{"formula": "amorphous InGaZnO4", "case": "Ga atom (with a share of the trapped electrons; neighbours O at 1.94, 1.95 and 1.97 Å; nearest metal Zn at 2.44 Å; 1.47 Å from the defect) at an O vacancy holding one H (charge -1; as H on metal; the missing O was bonded to 3 In and 1 Ga; nearest metals Ga at 1.5 Å, Zn at 1.9 Å, Ga at 2.2 Å, Zn at 3.2 Å and Ga at 3.3 Å)", "xc": "r²SCAN", "remark": "not checked against measurements; a learned potential made the glass; metals trap two of the electrons, and in HSE06 such forms are almost never as stable as charge +1; without the cell's charged background, about 0.2 eV higher per unit of positive charge; with the core hole its sign may differ", "initial-state contribution to the Ga 1s binding energy shift from the average over Ga atoms in the defect-free film [eV]": 0.24, "Ga 1s binding energy shift in the initial-state approximation, relative to the same atom without the defect [eV]": -0.08}